When a lone Cu atom adsorbed on Al(111) with both in-plane lattice constants expanded by 3% is calculated with r2SCAN+rVV10, the adatom–Al bond length (shortest) at the most stable site is 2.30 Å, the h$_{ad}$ at the global-minimum site (zero at the clean surface's outermost atom) is 1.40 Å, the Bader charge at the preferred adsorption site is -1.39 e, the adatom local spin magnetic moment, magnitude, by Hirshfeld analysis at the energetically most favorable site is 0.00 μB and the energy of the hcp hollow relative to the fcc hollow is -0.018 eV.
We ran transition-state theory with Eckart tunneling on CCSD(T)//ωB97X-D3(BJ) on the gas-phase oxidative addition RhCl3 + H2S → RhH(SH)Cl3 (remark: the same calculation in ωB97M-V missed its lab check on rates; a ground state's spin is unsure; a large T1 diagnostic; needs a change of spin, so may be far slower; another path, which needs no crossing of spins, may set the rate; may be far slower at low pressure; its basis overbinds saddles with such heavy atoms, so the barrier is probably too low) and found that its log10(k$_{∞}$/cm³ molecule⁻¹ s⁻¹) at 100 °C on the triplet surface is -14.4, its log10(k$_{∞}$/cm³ molecule⁻¹ s⁻¹) at 200 °C on the triplet surface is -14.1, its log10(k$_{∞}$/cm³ molecule⁻¹ s⁻¹) at 300 °C on the triplet surface is -13.8 and its log10(k$_{∞}$/cm³ molecule⁻¹ s⁻¹) at 400 °C on the triplet surface is -13.6.
When an O atom (bonded to 3 Hf at 2.02 to 2.09 Å; 2.5 Å from the defect's centre; 3.3 Å into the monoclinic HfO2 from the interface) at an O vacancy (charge -1; spin moment 1 μB; 2.5 Å into the monoclinic HfO2 from the interface) in a stack of interface model of monoclinic HfO$_{2}$(001) on a-SiO$_{2}$ is calculated with HSE06 hybrid DFT (remark: one small model of the interface), the q$_{IAO}$(O) in the ground state is -0.71 e.
We ran r2SCAN+rVV10 on rev-vdW-DF2 geometries on an ordered monolayer of the carboxylic acid C19H38O2 (R-COOH → RCOO* + ½ H2, R = octadecyl) on uncoated beta-Mo$_{2}$N(001) (remark: not checked against measurements; r2SCAN+rVV10's magnetism here may be an artefact; the uncoated surface has a lower, rebuilt form; a small difference, which magnifies errors) and found that its grafting energy per additional molecule between grafting densities of 3.69 and 5.54 nm⁻² (negative = favourable) is -4.2 eV.
When silicon diffusion via vacancies in OsAl (space group Pm$\bar{3}$m, #221) (substitutional on the Al site, paired with V_Al) is calculated with r2SCAN meta-GGA, the Bader charge on Si at the saddle point is 0.98 e, the local magnetic moment on Si in the transition state is 0 μB, the transition-state relaxation volume is -0.8 Å3, the d$_{min}$(Si-Os) at the TS is 2.51 Å and the d$_{min}$(Si-Al) at the TS is 2.99 Å.
When the elementary step Ir(CH$_{2}$CHCH$_{2}$)(CO)$_{3}$* → Ir(CO)$_{3}$* + CH$_{2}$CHCH$_{2}$* over Ir(111) in the presence of 5.6 preadsorbed NH species per nm² (cell cross-section 1.61 nm^2) is calculated with RPBE//rev-vdW-DF2 (remark: a bond is so stretched that an adsorbate may be little more than its pieces; a ligand is bound by another atom than usual; the layer rearranges into a higher form than its reference, and a lower one may exist; an adsorbed state may be short-lived; the layer has a lower arrangement that the search missed; the barrier may be far too high, as the path may not begin at the reactant's lowest pose; the search may have missed a lower arrangement of the layer; the barrier may be far too high, as the top wasn't joined to the reactant; no saddle, as the path falls straight to the products), the forward barrier on the proposed reaction coordinate, measured from the adsorbed reactant is 1.11 eV.
When gaseous Si(nPr)(OMe)3 (name: trimethoxy(propyl)silane) is calculated with CCSD(T)//ωB97X-D3(BJ) (remark: not checked against measurements), the IP_vert is 10.10 eV and the adiabatic ionization potential is 9.01 eV.
When an ordered monolayer of the alcohol C4H10O (R-OH → RO* + H*, R = butyl, H* on a surface anion) on unmodified ZrO$_{2}$($\bar{1}$11) in the monoclinic phase is calculated with optB88-vdW on rev-vdW-DF2 geometries (remark: this kind of calculation missed its lab check; at one density or more, protons moved, so the layer isn't quite the equation's product), the energetically most favourable coverage on a per-molecule basis, of 2.25 and 4.51 is 2.25 molecules/nm².
When nitrogen incorporated on the phosphorus sublattice neighboring the phosphorus vacancy in InP (charge +1, C1 symmetry, atom: the defect's N, with 4 In as neighbours) is calculated with r2SCAN meta-GGA (remark: the structure may be metastable in r2SCAN), the largest eigenvalue of the on-site force-constant matrix (all other atoms held fixed) is 11.6 eV/Å², the on-site force constant along the intermediate principal axis (all other atoms fixed) is 8.84 eV/Å² and the on-site force constant along the softest direction (all other atoms fixed) is 7.67 eV/Å².
We ran HISS on the oxygen interstitial neighboring the oxygen interstitial in β-Si$_{3}$N$_{4}$ (total magnetization (μB): 0 for q = 0, 1 for q = -1, metastable minimum for q = 0) and found that its generalised configuration coordinate offset ΔQ between the 0 and -1 charge states is 2.02 amu^½ Å and its maximum ionic displacement between the 0 and -1 charge states is 0.30 Å.
We ran DD-PBE0 on HSE06 geometries on beryllium incorporated on the aluminum sublattice neighboring the nitrogen vacancy in AlN (charge -1, spin 1/2, about Cs symmetry, nucleus: Be with 3 N at 1.71 to 1.72 Å, part of the defect, 3.39 Å from the atom with the most spin) and found that its A$_{iso}$(⁹Be) is 0.33 MHz, its ⁹Be anisotropic hyperfine parameter b (A∥ = a + 2b) is -0.18 MHz, its C$_{Q}$(⁹Be) is 1.93 MHz and its net unpaired spin inside the atomic Voronoi polyhedron is 0.007 electrons.
When aluminum incorporated on the germanium sublattice neighboring fluorine incorporated on the oxygen sublattice in hexagonal GeO$_{2}$ (charge -1, spin 1/2, about C1 symmetry, nucleus: Ge with 3 O at 1.79 Å, with the most spin) is calculated with r2SCAN on HSE06 geometries (remark: this charge is never the stable one; the isotropic part lacks core polarization), the a$_{iso}$(⁷³Ge) is -824 MHz and the uniaxial part (A∥ − A$_{iso}$)/2 of the Ge-73 hyperfine tensor is -16.0 MHz.
We ran HSE06 hybrid DFT on cadmium incorporated on the gallium sublattice neighboring manganese incorporated on the gallium sublattice in GaN (charge 0, spin 3/2, about Cs symmetry, nucleus: Mn with 4 N at 1.79 to 1.94 Å, part of the defect and with the most spin) and found that its net unpaired spin inside the atomic Voronoi polyhedron is 3.083 electrons, its s contribution to the site's PAW-sphere spin magnetisation is 0.021 electrons, its PAW-sphere p spin population of the atom is 0.026 electrons and its d-orbital spin population in the atom's PAW sphere is 2.981 electrons.
When the reaction O-GaCl2* + H2O → O-GaCl(OH)* + HCl (co-reactant's ligand exchange; following O-H* + GaCl3 → O-GaCl2* + HCl; the grafted Ga is bonded to one O and two OH of the surface) on hydroxylated β-Ga2O3(010), with 5.8 terminal OH and 5.8 bridging OH per nm² (1.37 nm² cell) is calculated with transition-state theory on ωB97M-V//r2SCAN+rVV10 (remark: r2SCAN+rVV10 missed its lab check on barriers; the barrier may be largely the molecule's release from another site; the saddle may be that of another motion), the lg(r/s⁻¹) per free surface site, gas → TS, 1 Torr, 200 °C is -4.4, the lg(r/s⁻¹) per free surface site, gas → TS, 1 Torr, 300 °C is -3.4, the lg(r/s⁻¹) per free surface site, gas → TS, 1 Torr, 400 °C is -2.7, the log10 of the rate constant in s⁻¹ from the adsorbed state at 100 °C is -6.4, the log10 of the rate constant in s⁻¹ from the adsorbed state at 200 °C is -2.5 and the log10 of the rate constant in s⁻¹ from the adsorbed state at 300 °C is 0.1.
When gaseous Cu(Me-amd)2 (name: bis(N,N'-dimethylacetamidinato)copper) is calculated with G0W0@ωB97X-D3(BJ)//ωB97X-D3(BJ) (remark: not checked against measurements), the binding energy of the occupied level numbered 1 from the HOMO, degenerate sets counted once is 7.2 eV, the binding energy of the occupied level numbered 2 from the HOMO, degenerate sets counted once is 7.4 eV, the binding energy of the occupied level numbered 3 from the HOMO, degenerate sets counted once is 7.4 eV, the binding energy of the occupied level numbered 4 from the HOMO, degenerate sets counted once is 7.9 eV, the binding energy of the occupied level numbered 5 from the HOMO, degenerate sets counted once is 9.3 eV and the binding energy of the occupied level numbered 6 from the HOMO, degenerate sets counted once is 9.6 eV.
We ran r2SCAN on HSE06 geometries on Hg on Sn's site in rutile SnO2 (space group P42/mnm) (charge -1, spin 1/2, about C2h symmetry, nucleus: O with 3 Sn at 2.05 to 2.08 Å, 4.69 Å from the atom with the most spin, mean of 2 alike) and found that its quadrupolar coupling constant χ of oxygen-17 is 6.37 MHz and its net unpaired spin inside the atomic Voronoi polyhedron is 0.020 electrons.
When the surface reaction Si$_{2}$Cl$_{6}$* → SiCl$_{2}$SiCl$_{3}$* + Cl* on the silicon-terminated (111) face of C54-phase TiSi$_{2}$ at an initial CH$_{3}$CH(CH$_{3}$)O coverage of 3.7 per nm² (cell cross-section 1.36 nm^2) is calculated with optB88-vdW//rev-vdW-DF2 (remark: the same calculation in rev-vdW-DF2 missed its lab check on clean surfaces' barriers; the surface itself rearranges; the barrier may be too low, as DFT didn't follow the whole path), the activation energy from the adsorbed reactant is 0.79 eV and the apparent activation energy relative to the gas-phase reactant is -0.02 eV.
We ran a mean-field microkinetic model on r2SCAN+rVV10//rev-vdW-DF2 (worse than guessing on published processes) on thermal atomic layer deposition of molybdenum on Mo(111) from Mo(ethylbenzene)2 with H$_{2}$ as the co-reactant (doses: 10 Pa for 2 s then 100 Pa for 10 s, with 5 s purges, PhEt: ethylbenzene) (remark: this model missed its lab check; the precursor already loosens a ligand as it lands; the model has no sink for the precursor's carbon, so any that stays limits growth; self-limited growth, with solid MoC favoured; not yet steady; growth that counts as self-limited may still rise with the dose) and found that its net Mo growth per cycle at 100 °C is 24 atoms/nm² and its net Mo growth per cycle at 200 °C is 5.6 atoms/nm².
When the reaction AlH(CH3)2* → Al(CH3)2* + H* on Al/Ir-terminated IrAl(110) precovered with 15.6 Ir per nm² (1.02 nm² cell) is calculated with harmonic transition-state theory on r2SCAN+rVV10//rev-vdW-DF2 (remark: the same calculation in rev-vdW-DF2 missed its lab check on clean surfaces' barriers; an adsorbed state may be short-lived), the log10(k$_{rev}$/s⁻¹) at 300 °C, per site at unit coverages is 7.9.
When a single additional Rh atom in TiB$_{2}$ (space group P6/mmm, #191) (kick-out configuration on an B site) is calculated with r2SCAN meta-GGA, the Bader charge on Rh is -1.23 e, the atomic magnetic moment of rhodium is 0 μB, the defect relaxation volume is 24.5 Å3, the d$_{min}$(Rh-B) is 1.95 Å and the d$_{min}$(Rh-Ti) is 2.46 Å.
We ran DFT (PBEsol) on a 5-atom Ir nucleus on F-covered α-Al$_{2}$O$_{3}$(0001) with an areal density of 15.3 bridging F atoms per nm² (lowest-energy geometry found, no chemical reaction with the support) (remark: the same calculation in r2SCAN+rVV10 missed its lab check; the program warned about an electronic state) and found that its detachment energy of one atom to an isolated adatom is 5.51 eV.
When the fifth transition state in the aqueous cleavage of the Si-N bond of Si(NH2)2(OH)-N(SiH3)2 (a cluster model of silicon nitride) by H2F3⁻ (3 further explicit waters, etchant at 1 mol/L, associative path; at this point: H transfer) is calculated with ωB97M-V/SMD//B3LYP-D4, the Wiberg bond order between the central Si and the leaving N is 0.40, the IAO atomic charge at the Si centre is 1.83 e and the IAO charge q(N) of the leaving atom is -1.11 e.
We ran r2SCAN on HSE06 geometries on titanium incorporated on the hafnium sublattice neighboring the hydrogen interstitial in HfZrO$_{4}$ (space group Pc, #7) (polar orthorhombic phase, Hf and Zr in alternate (001) planes, charge -3, spin 1, about C1 symmetry, nucleus: O with 2 Zr at 2.05 to 2.33 Å, 1 H at 2.15 Å, 1 Hf at 2.17 Å and 1 Ti at 2.26 Å, 2.26 Å from the atom with the most spin) (remark: in a test radical the isotropic part was over 25% off the all-electron value) and found that its isotropic ¹⁷O hyperfine constant A$_{iso}$ is 0.28 MHz and its ¹⁷O dipolar hyperfine coupling T (A∥ = a$_{iso}$ + 2T) is -0.44 MHz.
We ran r2SCAN+rVV10 on a parallel bilayer of Bi2Se3 in AbCaB BcAbC stacking (sites lettered from the bottom, anions in capitals) (remark: not checked against measurements) and found that its energy relative to AbCaB CaBcA stacking is 113.03 meV per unit cell and its interlayer spacing d (between the facing atomic planes) is 3.700 Å.
When an interstitial O2 molecule in amorphous InGaZnO4 of low density (5.24 g/cm³) is calculated with r2SCAN meta-GGA (remark: a learned potential made the glass; not checked against measurements; only 4 of 8 sites gave a value; it may sooner change its charge at most sites; a lower hop is often missed; one hop doesn't show how mobile it is; the sites that gave a value needn't be typical), the site-to-site standard deviation of the lowest activation energy for a single O$_{2}$ hop (sites beside voids, charge 0) is 0.57 eV.
When an S atom (in F3S; bonded to 3 F, and to Ge of the surface) of reacted SF6 (split into F3S (on Ge), F (on Ge) and 2 × F (on Si)) on bare Si0.5Ge0.5(100), with buckled dimers (p(2×2)) (coverage 0.82 per nm²) is calculated with r2SCAN ΔSCF on r2SCAN+rVV10 geometries (remark: its lab check passed, but had no case like this; one random arrangement of the alloy; other products may be lower; less sure, as electrons probably drifted into a level that the hole pulls down), the S 2p3/2 core ionization energy (relative to the vacuum level of the surface with no adsorbate, calibrated using one experimental peak) is 171.11 eV.
When the gas-phase reaction [RhCl(CO)2]2 → 2 RhCl(CO)2 is calculated with a collision-limit estimate on r2SCAN-D4//PBE0-D3(BJ) (remark: not checked against measurements), the common logarithm of an upper bound on the high-pressure-limit rate constant in s⁻¹ at 200 °C is -6.7, the common logarithm of an upper bound on the high-pressure-limit rate constant in s⁻¹ at 300 °C is -2.0 and the common logarithm of an upper bound on the high-pressure-limit rate constant in s⁻¹ at 400 °C is 1.3.
We ran BEEF-vdW on rev-vdW-DF2 geometries on an ordered monolayer of the thiol C12H26S (R-SH → RS* + ½ H2, R = dodecyl) on unpassivated θ-TaN(0001), Ta-terminated (remark: not checked against measurements; the uncoated surface has a lower, rebuilt form; a small difference, which magnifies errors) and found that its grafting energy per additional molecule between grafting densities of 3.84 and 4.48 nm⁻² (negative = favourable) is -3.0 eV and its grafting energy per additional molecule between grafting densities of 4.48 and 5.38 nm⁻² (negative = favourable) is -1.3 eV.
When the band of the antisymmetric Mo-Cl stretch of Cl bonded to Mo (one mode per cell) at the reacting site after the step O-H* + MoCl5 → O-MoCl4* + HCl on hydroxylated (101) face of α-cristobalite SiO$_{2}$ with 4.9 OH nm⁻² present as single silanols (supercell cross-section 1.6 nm²) is calculated with rev-vdW-DF2 (remark: the product may have lower forms), the average interatomic distance in the bonds that stretch is 2.253 Å.
When Si-C bond cleavage of the Si(OH)$_{3}$-C$_{6}$H$_{5}$ cluster by the HF$_{2}$⁻ anion in aqueous solution (pristine or plasma-exposed low-k film model) (3 additional explicit water molecules, 1 M etchant, associative mechanism) is calculated with PBE0-D3(BJ)/SMD//B3LYP-D4 (remark: this method missed its lab check), the Gibbs free energy barrier at 25 °C (largest rise from the reactants or any preceding minimum) is 122.8 kJ mol⁻¹ and the log10 of the pseudo-first-order Eyring rate constant per bond in s⁻¹ at 25 °C and 1 mol/L etchant is -8.7.
When the etch step (*C)2(*CH)CH + H2O(g) → (*C)2CH(OH) + *CH2 (H2O breaking the C-C dimer bond) on (2×1)-reconstructed diamond(100) surface, each dimer carbon bonded to a single H (supercell cross-section 1.01 nm²) is calculated with HSE06-D3(BJ)//r2SCAN+rVV10 (remark: its k-points omit Γ, so the gap may be too wide), the theoretical HOMO–LUMO gap of the thin slab before the step, including surface states is 4.62 eV, the slab valence band maximum (VBM) including surface states, relative to vacuum, before reaction is -5.11 eV, the position of the slab's lowest empty level prior to reaction, with the vacuum level set to zero is -0.49 eV and the theoretical bandgap of the thin slab with surface states in the adsorbed-product configuration is 4.54 eV.
We ran r2SCAN+rVV10 on a shorted capacitor of wurtzite Zn0.67Mg0.33O (0001) between Ti-ended TiC(111) electrodes (8 cation planes thick, ordered alloy with zigzag chains of the rarer cation, rock-salt TiC strained to fit the film, single domain) (remark: not checked against measurements; the electrode is strained by up to 6.1%; an interface reacted; carriers spilled into the film in r2SCAN+rVV10, so barriers and fields reflect a pinned band edge, not the interface) and found that its P$_{⊥}$(mid-film)/P$_{⊥}$(bulk) is 104 %.